First-principles data

## Pb₂SeTe in P1̄, No. 2, (001) face, 21.8 Å slab
HSE06@PBE results
E_vac − E_CBM: 3.47 eV